We ran r²SCAN on orthorhombic Ca₄GeSi (#26) and found that its D_calc is 2.61 g/cm³, its decomposition energy ΔEd (compound minus competing phases) is 0 meV per atom and its cohesive energy is 3.45 eV per atom.
We ran RPBE on a (110)-oriented surface of tetragonal AuPdY (#107) and found that its RPBE adsorption energy of O is 0.34 eV, its CO adsorption energy (RPBE) is -0.72 eV and its RPBE adsorption energy of O relative to that of CO is 1.06 eV.
We ran r2SCAN+rVV10 on Bi31TcAs16S31Cl (Pm) and found that its max. atomic moment is 2.11 Bohr magnetons, its Js is 0.00 T and its energy gain of the FM state over the most stable alternative spin configuration is -4 meV per magnetic atom.
We ran r2SCAN+U on triclinic Mo₃P₄O₁₄ (#2) and found that its ΔEf is -2.28 eV per atom.